1. SiH$_{3}$Cl* → SiH$_{3}$* + Cl* on Si-terminated NbSi$_{2}$(10-12) with 13.7 Si/nm² preadsorbed, slab cell with a surface area of 1.53 nm²: rev-vdW-DF2 (remark: this method missed its lab check on clean surfaces' barriers; the layer has a lower arrangement that the search missed; it binds differently on the clean surface) energy of the transition state less that on the clean surface, both relative to the gas 1.00 eV
2. amorphous In-Ga-Zn oxide (In:Ga:Zn = 2:1:3), O atom (bonded to 4 Zn; 3.47 Å from the defect) at an O vacancy (charge +2; the missing O was bonded to 2 In and 1 Zn; nearest metals Zn at 2.3 Å, In at 2.3 Å, In at 2.8 Å, In at 3.1 Å and In at 3.2 Å): HSE06 on r2SCAN geometries (remark: such values missed their lab check; a learned potential made the glass) quadrupole coupling C_Q of ¹⁷O -2.23 MHz
3. polar orthorhombic (Pca21) Hf0.5Zr0.5O2 with Tm on 12.5% of the cation sites and compensating vacancies on 3.12% of the O sites, stress-free, one quasi-random Hf14Zr14Tm4O62 cell: DFT-LDA (remark: not checked against measurements) lattice constant a 5.189 Å, lattice constant b 5.030 Å, lattice constant c 5.070 Å
4. low-cristobalite SiO$_{2}$ (101) facet terminated by single silanols at 4.9/nm², C atom (in C6H13O3V; bonded to 3 H and C; C-C 1.49 Å; one of 2 alike) of the adsorbed product of the step O-VO(OiPr)2* + H → O-VO(OiPr)(OCMe2)* + H2 (earlier: VO(OiPr)3 binds at O-H and loses OiPr as iPrOH), at a coverage of 0.61/nm²: HSE06 ΔSCF on r2SCAN+rVV10 geometries (remark: not checked against measurements; the product may have lower forms; less sure, as electrons probably drifted into a level that the hole pulls down) core-level C 1s binding-energy shift (relative to C bonded to 3 H and C in gaseous VO(OiPr)3) 0.73 eV